First-principles data

At the rev-vdW-DF2//r2SCAN+rVV10 level, dicobalt hexacarbonyl tert-butylacetylene adsorbed on GaN(0001), with OH on three in four of the top Ga atoms and H2O on the rest (coverage 0.95 per nm², intact) (remark: not checked against measurements; the slab has an unscreened polarization field; the surface is metastable, as it has a lower form) shows an Ead (negative values indicate attraction to the surface) of -0.79 eV.
According to HSE06-D3//r2SCAN+rVV10, adsorption of SiHCl3 on fluorinated anatase TiO2(101) bearing 5.2 terminal and 5.2 bridging F per nm² (molecularly adsorbed at 0.86 per nm²) (remark: not checked against measurements) has an Ead (negative values indicate attraction to the surface) of -0.47 eV.
At the rev-vdW-DF2 level, NbBr5 adsorbed on Si-terminated NbSi2(10-12) precovered with 7.8 Cl per nm² (1.53 nm² cell) (remark: this method missed its lab check on clean surfaces; the surface itself rearranges; an adsorbed state may be short-lived; the layer has a lower arrangement that the search missed) shows an adsorption energy, with more negative values meaning stronger binding of -0.49 eV.
According to r2SCAN+rVV10//rev-vdW-DF2, Ir(hfac)(CO)2 adsorbed on Ir(211) precovered with 5.5 O per nm² (1.82 nm² cell, hfac: hexafluoroacetylacetonate) (remark: the same calculation in rev-vdW-DF2 missed its lab check on clean surfaces; the layer rearranges into a higher form than its reference, and a lower one may exist; the search may have missed a lower arrangement of the layer) has an adsorption energy, with more negative values meaning stronger binding of -2.59 eV.
According to r2SCAN+rVV10, MgCp2 adsorbed on fluorinated rutile SnO2(110), with 4.7 terminal F and 4.7 bridging F per nm² (molecularly adsorbed at 0.78 per nm²) (remark: not checked against measurements; partly dissociated, with a bond stretched by over 18%; the gap nearly closes, so it's sensitive to the cell and method; depends on the slab's thickness; at best metastable, as a reacted form is lower in r2SCAN+rVV10) has an Ead (negative values indicate attraction to the surface) of -2.07 eV.
At the RPBE//rev-vdW-DF2 level, AlH3(N(CH3)3) adsorbed on Al/Co-terminated CoAl(110) precovered with 6.6 CO per nm² (0.91 nm² cell) (remark: the same calculation in rev-vdW-DF2 missed its lab check on clean surfaces) shows an adsorption energy, with more negative values meaning stronger binding of -1.42 eV.
At the RPBE-D3//r2SCAN+rVV10 level, MoCl5 adsorbed on Ge(100)-(2×1), with one Cl on each dimer atom (coverage 0.78 per nm², intact) (remark: not checked against measurements) shows an Ead (negative values indicate attraction to the surface) of -0.38 eV.
According to rev-vdW-DF2, CO(ads) on (Al,Ni)-terminated NiAl(110) with preadsorbed Al (12.8 nm⁻²) (cell cross-section 0.94 nm^2) (remark: this method missed its lab check on clean surfaces; the surface itself rearranges) has an adsorption energy, with more negative values meaning stronger binding of -0.77 eV and an adsorption energy difference from the bare surface (positive if weaker) of 0.52 eV.
At the RPBE-D3//r2SCAN+rVV10 level, trisilylamine adsorbed on hydroxylated β-Ga2O3(010), with 5.8 terminal OH and 5.8 bridging OH per nm² (coverage 0.73 per nm², intact) (remark: not checked against measurements) shows an Ead (negative values indicate attraction to the surface) of -0.63 eV.
According to r2SCAN+rVV10 in VASP, ZrCl4 adsorbed on the bare (10-10) facet of Ru (molecularly adsorbed at 1.09 per nm²) (remark: this method missed its lab check) has an Ead (negative values indicate attraction to the surface) of -4.72 eV.
According to RPBE//rev-vdW-DF2, AlI(ads) on Al3Ta(110) with Al termination and a precoverage of 17.2 Al/nm² (cell cross-section 1.4 nm^2) (remark: the same calculation in rev-vdW-DF2 missed its lab check on clean surfaces) has an adsorption energy, with more negative values meaning stronger binding of -1.46 eV.
At the rev-vdW-DF2 level, NH3/Rh(211) precovered with hfac at a density of 1.7 nm⁻² (1.78 nm² cell, hfac: hexafluoroacetylacetonate) (remark: this method missed its lab check on clean surfaces; the layer has a lower arrangement that the search missed; the search may have missed a lower arrangement of the layer) shows an adsorption energy, with more negative values meaning stronger binding of -1.64 eV.
At the HSE06-D3//r2SCAN+rVV10 level, Si2Cl6 adsorbed on bare hexagonal La2O3(0001) (coverage 0.83 per nm², intact) (remark: not checked against measurements; at best metastable, as a reacted form is lower in r2SCAN+rVV10) shows an Ead (negative values indicate attraction to the surface) of -2.63 eV.
According to RPBE//rev-vdW-DF2, MoCl4(ads) on B-precovered Mo(321) with an B areal density of 16.2 × 10^14 cm⁻² (cell cross-section 1.11 nm^2) (remark: the same calculation in rev-vdW-DF2 missed its lab check on clean surfaces; a pose with a barely broken bond is lower; an adsorbed state may be short-lived; it may split as it lands; the search may have missed a lower arrangement of the layer) has an adsorption energy, with more negative values meaning stronger binding of -1.64 eV and an adsorption energy difference from the bare surface (positive if weaker) of 2.22 eV.
At the r2SCAN+rVV10 level, SiMe3(NMe2) adsorbed on α-cristobalite SiO2(101) with 4.9 Si-H per nm² (molecularly adsorbed at 0.61 per nm²) (remark: not checked against measurements) shows an Ead (negative values indicate attraction to the surface) of -0.43 eV.
According to ωB97M-V//r2SCAN+rVV10, MoO2Cl2 on fluorinated cubic bixbyite Y2O3(111) at 9.3 F nm⁻² (molecularly adsorbed at 0.52 per nm²) (remark: not checked against measurements; one of several forms of this termination) has an Ead (negative values indicate attraction to the surface) of -2.19 eV.
According to r2SCAN+rVV10//rev-vdW-DF2, Ni(dmap)2 adsorbed on Ni/Si-terminated NiSi(111) precovered with 7.8 Ni per nm² (1.54 nm² cell, dmap: 1-dimethylamino-2-propoxide) (remark: the same calculation in rev-vdW-DF2 missed its lab check on clean surfaces) has an adsorption energy, with more negative values meaning stronger binding of -3.63 eV.
According to ωB97M-V//r2SCAN+rVV10, InMe3 adsorbed on Si(111), with one F on each top Si atom (molecularly adsorbed at 0.87 per nm²) (remark: not checked against measurements; an idealized termination) has an Ead (negative values indicate attraction to the surface) of -0.37 eV.
According to r2SCAN+rVV10//rev-vdW-DF2, SiH3CH3 adsorbed on Si-terminated MnP-type RhSi(011) (axes b < a < c) precovered with 8.8 CH3 per nm² (1.58 nm² cell) (remark: the same calculation in rev-vdW-DF2 missed its lab check on clean surfaces; the layer rearranges into a lower form than its reference; the search may have missed a lower arrangement of the layer) has an adsorption energy, with more negative values meaning stronger binding of -0.25 eV.
At the optB88-vdW//rev-vdW-DF2 level, Al(N(CH3)2)2(MeCp) adsorbed on Al-terminated D023-ZrAl3(110) (remark: the same calculation in rev-vdW-DF2 missed its lab check) shows an adsorption energy, with more negative values meaning stronger binding of -3.12 eV and an E_f (vs. Al(s), CH4(g), NH3(g), H2(g)) of 6.28 eV.
At the rev-vdW-DF2//r2SCAN+rVV10 level, SiH3(NMe2) adsorbed on fluorinated bixbyite In2O3(111), with 10.1 F per nm² (molecularly adsorbed at 0.56 per nm²) (remark: not checked against measurements; one of several forms of this termination) shows an Ead (negative values indicate attraction to the surface) of -1.12 eV.
According to rev-vdW-DF2, adsorbed SiCl4 on tetragonal WSi2(112) (Si termination, 7.2 N/nm² preadsorbed) (cell cross-section 1.24 nm^2) (remark: this method missed its lab check on clean surfaces; the surface itself rearranges) has an adsorption energy, with more negative values meaning stronger binding of -0.52 eV and an adsorption energy difference from the bare surface (positive if weaker) of -0.11 eV.
According to rev-vdW-DF2, Cl atom on Si-terminated IrSi(011) with axes b < a < c and an existing Cl coverage of 7.6 nm⁻² (cell cross-section 1.57 nm^2) (remark: this method missed its lab check on clean surfaces; the layer rearranges into a higher form than its reference, and a lower one may exist) has an adsorption energy, with more negative values meaning stronger binding of -2.52 eV and an adsorption energy difference from the bare surface (positive if weaker) of 1.13 eV.
According to r2SCAN+rVV10, CH3COOH on the clean Nb(110) surface (molecularly adsorbed at 0.81 per nm²) (remark: this method missed its lab check; at best metastable, as a reacted form is lower in r2SCAN+rVV10) has an Ead (negative values indicate attraction to the surface) of -2.54 eV.